{"formula": "tetragonal BeCdGe2P4", "sg": "I-4", "xc": "DD-r2SCANH with spin-orbit coupling", "lowest direct band-to-band transition energy minus band gap in DD-r2SCANH [eV]": 0.30}
{"formula": "orthorhombic Pd6Au5Ge", "sg": "Immm", "xc": "r²SCAN", "V/N [A^3/atom]": 16.0}
{"formula": "orthorhombic BiOS(1 0 1) surface", "sg": "Cmce", "xc": "r2SCAN+rVV10", "E_vac − E_VBM [eV]": 4.81}
{"formula": "orthorhombic Mo3Mn3B4(1 1 3) surface", "sg": "Amm2", "xc": "r²SCAN", "specific surface energy [J/m²]": 2.92}
{"formula": "AgGa3As2Se2", "sg": "P-4m2", "xc": "Slack's formula on r2SCAN+rVV10's elastic constants", "lattice thermal conductivity estimated with the Slack equation at 300 K [W/m-K]": 2.6}
{"formula": "orthorhombic LiAlSe2", "sg": "Pna21", "case": "temperature: 300, mass of: Li, mass: 72.0", "xc": "Boltzmann equation in r2SCAN, with Li's mass set to 72", "directionally averaged κL at 300 K from the r2SCAN phonon BTE with one element's mass altered [W/m-K]": 3.89, "phonon thermal conductivity κph in the highest-κ direction at 300 K, from the Boltzmann equation with r2SCAN and a modified mass for one element [W/m-K]": 4.06, "minimum over directions of the lattice thermal conductivity κl at 300 K from r2SCAN Boltzmann transport with mass substitution on one element [W/m-K]": 3.73, "lattice thermal conductivity anisotropy κ_max/κ_min at 300 K with one element's mass changed (BTE, r2SCAN)": 1.09, "orientationally averaged lattice thermal conductivity κl at 300 K with monoisotopic elements and mass substitution on one species (Peierls–Boltzmann equation, r2SCAN) [W/m-K]": 3.96, "average phonon linewidth-to-frequency ratio at 300 K from the r2SCAN Boltzmann transport equation with the mass of one element modified [%]": 1.70}
{"formula": "BaCa2Y6O12", "sg": "P-6", "case": "(11-21) surface", "xc": "r²SCAN", "specific surface energy [J/m²]": 1.29}
{"formula": "monoclinic Hf8C3N2", "sg": "C2/m", "xc": "r²SCAN", "magnetic moment [μB per atom]": 0.00}
{"formula": "tetragonal Cu2GaBS4", "sg": "I-4", "xc": "r²SCAN", "density ρ [g/cm3]": 4.29, "formation energy with respect to competing phases [meV atom⁻¹]": 9, "cohesive energy [eV atom⁻¹]": 4.13}
{"formula": "tetragonal Ga2SnTe", "sg": "I-42d", "xc": "r2SCAN's bands fitted to HSE06's (with spin-orbit coupling)", "Eg of the adopted band structure in HSE06 with spin-orbit interaction [eV]": 0.74}
{"formula": "tetragonal Hg2Cd", "sg": "I4/mmm", "xc": "r²SCAN", "magnetic moment [μB per atom]": 0.00}
{"formula": "V2O3F3", "sg": "P1", "xc": "r2SCAN+U", "magnetic moment [μB per atom]": 0.00}
{"formula": "Ta2Cr2C3", "sg": "R-3m", "case": "wavelength: 555, thickness: 200", "xc": "GGA-PBEsol", "CIELAB b*": 4, "chroma C*": 4, "solar absorption efficiency of a flat surface [%]": 42, "daylight transmittance at a film thickness of 200 nm [%]": 0.00, "hyperbolic bandwidth [eV]": 0.37, "reflectance difference between polarizations at 555 nm [points]": 2}
{"formula": "tetragonal Na2HgO2", "sg": "I4/mmm", "xc": "r²SCAN", "λ (r2SCAN, electron doping of 0.05 e/atom)": 0.216, "Allen-Dynes logarithmic average frequency ωln for n-type doping of 0.05 carriers per atom, calculated with r2SCAN [meV]": 22.3, "r2SCAN superconducting transition temperature from anisotropic theory with 0.05 added electrons per atom [K]": 0.0, "Tc at 0.05 e/atom electron doping (r2SCAN) [K]": 0.0}
{"formula": "Sr2Cd15Sn2", "sg": "R-3m", "case": "(10-11) surface", "xc": "r²SCAN", "specific surface energy [J/m²]": 0.61}
{"formula": "monoclinic LaIn3S6", "sg": "P21/m", "xc": "r2SCAN+rVV10", "lattice thermal conductivity along the a axis at 300 K from the Boltzmann transport equation with r2SCAN [W/m-K]": 1.37, "lattice thermal cond. κ_latt ∥ b (T = 300 K, r2SCAN, Boltzmann eq.) [W/m-K]": 2.10, "κL,c(300 K) from DFT (r2SCAN) + phonon BTE [W/m-K]": 1.07, "MFP below which phonons contribute 50% of κ_lat at 300 K (r²SCAN, BTE) [nm]": 21.8, "κL (avg., isotopically pure, 300 K, r2SCAN-BTE) [W/m-K]": 1.55, "relative weight of four-phonon processes in the scattering of heat-conducting phonons at 300 K (r2SCAN Boltzmann transport) [%]": 8.8}
{"formula": "MgTa4VO12", "sg": "P1", "xc": "Boltzmann equation in r2SCAN+U", "remark": "without scattering by spins", "κ_lat anisotropy ratio (max/min) at 300 K from BTE calculations using r2SCAN with a Hubbard U correction": 1.51, "lattice thermal conductivity along the least conductive direction at 300 K (BTE, r2SCAN+U) [W/m-K]": 6.44, "directionally averaged κL at 300 K (BTE, r2SCAN+U) [W/m-K]": 8.15}
{"formula": "tetragonal HgSn2Bi2", "sg": "I4/mmm", "xc": "r2SCAN+rVV10, from the Fermi surface", "⟨ωp⟩ [eV]": 4.15}
{"formula": "orthorhombic Ga2S3", "sg": "Imm2", "xc": "HSE", "calculated minimum vertical gap between the valence and conduction bands [eV]": 2.69, "calculated Eg^SOC [eV]": 2.56, "density ρ [g/cm3]": 3.51, "formation energy with respect to competing phases [meV atom⁻¹]": -23, "experiment": "Ga2S3 (Cc): band gap 3.2 eV, density 3.7 g/cm³"}
{"formula": "monoclinic AgZnGaS3", "sg": "Cm", "xc": "r²SCAN", "calculated minimum vertical gap between the valence and conduction bands [eV]": 1.32}
{"formula": "rhombohedral ScVNi2Sn2", "sg": "R3m", "xc": "strained cells' levels (r2SCAN, without spin-orbit coupling)", "deformation potential constant for holes [eV]": 1.8}
{"formula": "ThMo2Si2C", "sg": "P4/mmm", "xc": "r²SCAN", "heat of formation [eV atom⁻¹]": -0.55}
{"formula": "orthorhombic K2CuP", "sg": "Cmcm", "xc": "BSE on r2SCAN", "P K-edge linear dichroism [Mb]": 0.15, "energy of the first P K-edge peak below the conduction band minimum (BSE) [eV]": -0.6}
{"formula": "orthorhombic SrZn2O3", "sg": "Cmc21", "xc": "PBE0", "V/N [A^3/atom]": 14.3}
{"formula": "hexagonal Hf2GeN", "sg": "P63/mmc", "xc": "Eliashberg theory (on r2SCAN's linear response, with PBEsol's spin-orbit correction)", "coherence length ξ of the defect-free superconductor from r2SCAN, with any correction for spin-orbit interaction [nm]": 310, "r2SCAN λ⟨ω²⟩ with spin-orbit correction where applied [meV²]": 379, "α²F-weighted log-average phonon energy from r2SCAN, including any correction for SOC [meV]": 15.5}
{"formula": "KBa2LaF8", "sg": "I4/mmm", "case": "(112) surface", "xc": "r²SCAN", "specific surface energy [J/m²]": 0.35}
{"formula": "orthorhombic Ni2Se", "sg": "Cmcm", "xc": "r2SCAN, from the Fermi surface", "⟨ωp⟩ [eV]": 3.33}
{"formula": "CsHg3Bi", "sg": "Cmcm", "case": "(130) surface", "xc": "r2SCAN+rVV10", "electron work function [eV]": 3.48}
{"formula": "tetragonal ordered Mg1.5Hg0.5Au", "sg": "P4/mmm", "xc": "r²SCAN", "magnetic moment [μB per atom]": 0.00}
{"formula": "monoclinic BaB2S4", "sg": "Cc", "xc": "r2SCANh", "static dielectric constant κ": 8.7}
{"formula": "monoclinic Ca2ZrO4(1 1 -1) surface", "sg": "C2/m", "xc": "r²SCAN", "E_vac − E_VBM [eV]": 4.92}
{"formula": "orthorhombic LaPd2", "sg": "Cmcm", "xc": "r²SCAN", "V/N [A^3/atom]": 21.2}